monoclinic W₃MoSi₈ [P2/m, no. 10], neutral antisite tungsten on the silicon sublattice (site 3 of 4), 24-atom cell, from the pure elements by rev-vdW-DF2 (remark: doubtful: it includes the strain energy of another functional's geometry) => formation energy E_f 3.71 eV
δ-Al₃Ni₂(0001) slab [P3̄m1, no. 164], 4.9 Å film by PET-OMat-S (machine-learned potential) => γ_surf 1.58 J m⁻²
half-Heusler ZrPtSn(1 1 0) slab, 13.6 Å film by SevenNet-l3i5+D3(BJ) (machine-learned potential) => γ_surf 1.71 J m⁻²
Ti₂CSn MAX phase [P6₃/mmc, no. 194], boron at the carbon position, under +1.6% of biaxial strain in the (0001) plane (on the ordered crystal's own axes), 25% B by DFT-r2SCAN => DOS near E_F (about ±0.4 eV) 0.428 states/eV per atom
t-HfO₂(1 0 0) slab, 3.6 Å film by DFT-PBEsol => EA 2.26 eV [lab value: HfO2 (phase not stated): electron affinity = 2.5 eV]
orthorhombic BC₂N [Pmm2, no. 25], neutral antisite nitrogen on the boron sublattice, 32-atom cell, from the pure elements by DFT-PBE (remark: doubtful: it includes the strain energy of another functional's geometry) => formation energy E_f 6.31 eV
trigonal InGaNAs(112̄0) slab [P3m1, no. 156], 7.5 Å film by DFT (LDA) => VBM depth below vacuum 5.23 eV
orthorhombic MnFePtNi₉ [Amm2, no. 38] by DFT-PBEsol => volume 11.1 Å³/atom
Mo by WC => DOS near E_F (about ±0.4 eV) 0.663 states/eV per atom
dreyerite (BiVO₄) by MS2 (remark: doubtful: it includes the strain energy of another functional's geometry) => ΔE_f -2.04 eV per atom
CoNi3Si8 [Pmmm], neutral Si vacancy (next to 4 Ni), 24-atom cell by DFT (LDA) => DOS near E_F (about ±0.4 eV) 0.263 states/eV per atom
orthorhombic HfTiS₄ [P2₁2₁2, no. 18] by SevenNet-l3i5 (machine-learned potential) => isotropic shear modulus μ (Hill approximation) 35.44 GPa, Young's modulus (Voigt–Reuss–Hill average) 92.21 GPa, ω_max(Γ) of the simulation cell 377.7 cm⁻¹
rhombohedral PbGeCTe [R3m, no. 160], two-dimensional (2D) nanosheet, 2 layers by rev-vdW-DF2 (remark: doubtful) => E_vac − E_F 3.46 eV
monoclinic Sb₄S₃Se₃ [Pm, no. 6], arsenic at the sulfur position (site 5 of 6), 1 in 12 by SevenNet-0+D3(BJ) (machine-learned potential) => ΔE_sub 1.09 eV
monoclinic Sn₇S₂Se₅(1 1 0) slab [C2/m, no. 12], 8.1 Å film by DFT-PBE (remark: doubtful: it includes the strain energy of another functional's geometry) => γ_surf 0.19 J m⁻²
Cs2CuNbSe4 [Fddd] by r2SCAN+SOC (remark: doubtful: it includes the strain energy of another functional's geometry) => ΔE_f -1.17 eV per atom
cubic Th₄AsP₃ [Im3̄m, no. 229] by DFT-r2SCAN => bulk modulus K 107 GPa
orthorhombic Na₃BiO₄ [Cmmm, no. 65], under -0.8% of biaxial strain in the (001) plane (on the ordered crystal's own axes) by HSE06@PBE => calculated ε(lowest unoccupied) − ε(highest occupied) 2.331 eV
TlGaTe2 [I4/mcm], (101) surface, 7.9 Å film by DFT (LDA) => EA 4.17 eV
monoclinic OsSbSe [P2₁/c, no. 14] by DFT-PBE => calculated bandgap energy 1.19 eV
monoclinic Sn₂Pb₂Si₄C₅Ge₃ [Pm, no. 6] by r2SCAN+SOC => DOS near E_F (about ±0.4 eV) 0.175 states/eV per atom
2H-SnS₂ [P3̄m1, no. 164], two-dimensional (2D) nanosheet, 4 layers by PBE+D3(BJ) => cleavage energy E_cl 0.33 J m⁻²
hexagonal Cu₃Sn(0001) slab [P6₃/mmc, no. 194], 4.2 Å film by MS2 => DOS near E_F (about ±0.2 eV) 0.519 states/eV per atom
Ta2NiS5 [Cmcm] by PBE+D3(BJ) => volume 18.9 Å³/atom